First-principles data

Cu2 Ni7 [P-62m], (10-10) face, 17.6 Å film / BEEF-vdW / work function Φ: 5.13 eV
Cl6 Cs2 Mn1 Tl1, (110) surface slab, about 8 Å thick (on the ordered crystal's own axes), with Br for the outermost Cl / DFT-LDA / work function Φ: 5.29 eV
Bi1 O12 Sc2 Y5 [P1] / DFT (PBEsol) / median optical excitation energy: 7.748 eV / ΔH_mix relative to Y3ScO6 (R-3) and Bi3ScO6 (R-3): 5.054 meV per atom
Al1 C1 Nb1 Zr1 [P-3m1], (10-10) face, 8.3 Å film / HSE06 hybrid DFT / mean density of states in a window of roughly ±0.2 eV centred on E_F: 0.378 states/eV per atom
Ge1 Nb1 Pt1 [P-6m2], (11-20) face, 10.8 Å film / r2SCAN meta-GGA / mean density of states in a window of roughly ±0.2 eV centred on E_F: 0.601 states/eV per atom
Mg1 P1 Se3, Si dopant on a P site in a sheet, 12.5% Si / r2SCAN meta-GGA (remark: doubtful) / work function Φ: 6.42 eV
Ag1 Hf1 Ta1 [P4/nmm], (1 0 1) face, 12.8 Å film / DFT (PBEsol) / work function Φ: 4.12 eV
beta-PdCu / r2SCAN+SOC / mean density of states in a window of roughly ±0.4 eV centred on E_F: 1.012 states/eV per atom
As3 Ga7 P4 [Imm2], Pb dopant on a Ga site (next to 3 As and 1 P), 1 in 14 / HSE06 hybrid DFT / computed widest band gap in the vicinity of the Fermi level: 0.840 eV / computed HOMO-LUMO gap: 0.000 eV
stannite CuZn2InS4 / MACE-MPA-0 (machine-learned potential) / formation energy from the elements: -0.65 eV atom⁻¹
Ni2 Sn1 Y2 [P4/mbm], (1 0 0) face, 3.6 Å film / DFT (PBEsol) / specific surface energy: 1.46 J/m^2
Ti5Nb5Mo2 [C2/m], neutral Ti vacancy (next to 6 Mo, 6 Nb and 2 Ti), 36-atom cell, from the pure elements / SevenNet-l3i5 (machine-learned potential) / defect formation enthalpy ΔH_f: 2.26 eV
As3 Ga2 In5 P4 [Cm], neutral vacancy on the P sublattice (site 4 of 4), 42-atom cell, from the pure elements / HSE06 hybrid DFT (remark: doubtful: it includes the strain energy of another functional's geometry) / defect formation enthalpy ΔH_f: 3.13 eV
Cd1 Li8 N4 Zn1 [P2/m] / PET-OMat-S (machine-learned potential) / average volume per atom: 10.9 Å³ per atom
Au3 Zn1 [R-3m], Pt dopant on an Au site (next to 9 Au and 3 Zn), 16.7% Pt / r2SCAN+SOC / mean density of states in a window of roughly ±0.4 eV centred on E_F: 0.325 states/eV per atom
TiIrPdCu [F-43m], (110) surface, 10.7 Å film / r2SCAN meta-GGA / mean density of states in a window of roughly ±0.2 eV centred on E_F: 0.424 states/eV per atom